{"compound": "tetragonal BaZrPb₆", "space_group": "P4/mmm", "method": "PET-OMat-S (machine-learned potential)", "volume [Å³ per atom]": 30.8}
{"compound": "SrTiO3", "space_group": "P63/mmc", "method": "r²SCAN", "mean electron mass [electron masses]": 0.69, "experiment": "SrTiO3 (Pm-3m): electron mass 1.3 m_e (density-of-states, degenerate n-type, Schottky barrier tunnelling)"}
{"compound": "HfGeO4", "space_group": "P-4m2", "method": "MACE-MPA-0 (machine-learned potential)", "remark": "without LO-TO splitting", "top optical phonon [cm⁻¹]": 708}
{"compound": "tetragonal Ag₄BN₂Cl", "space_group": "P4/mmm", "method": "MACE-MPA-0 (machine-learned potential)", "volume [Å³ per atom]": 16.4}
{"compound": "monoclinic H₂YGaO₄", "space_group": "Pm", "method": "GGA-PBE", "computed smallest direct gap [eV]": 3.267}
{"compound": "Sc3Ga3WO12", "space_group": "R3", "method": "DFT-LDA", "volume [Å³ per atom]": 10.5}
{"compound": "triclinic PdPtTe₄O₁₀", "space_group": "P-1", "method": "r²SCAN", "remark": "doubtful: it includes the strain energy of another functional's geometry", "energy of formation [eV per atom]": -0.88}
{"compound": "orthorhombic PbTiO₂S", "space_group": "Pmm2", "system": "at 6 GPa", "method": "GGA-PBEsol", "longest distance from Ti to its first shell of neighbours [Å]": 1.928, "change in volume [%]": -7.800}
{"compound": "orthorhombic ZnSnN2", "space_group": "Pna21", "method": "GGA-PBEsol", "volume [Å³ per atom]": 13.4}
{"compound": "Ti2Ni2AlP", "space_group": "R3m", "system": "on the lattice of Ti2Pt2AlP", "method": "DFT-LDA", "computed band gap [eV]": 0.36}
{"compound": "rutile-type SiO₂", "system": "strained +1.5% in shear between [110] and [001]", "method": "GGA-PBEsol", "mean distance to the nearest neighbour [Å]": 1.763, "shortest distance from Si to its first shell of neighbours [Å]": 1.757, "longest distance from Si to its first shell of neighbours [Å]": 1.814}
{"compound": "orthorhombic ordered Ba₀.₅Sr₀.₅RuO₃", "space_group": "Imm2", "method": "GGA-PBE", "lattice constant a [Å]": 5.663, "lattice constant b [Å]": 7.997, "lattice constant c [Å]": 5.704, "density [g/cm³]": 6.726, "mean distance to the nearest neighbour [Å]": 2.132, "shortest distance from O to its first shell of neighbours [Å]": 2.010}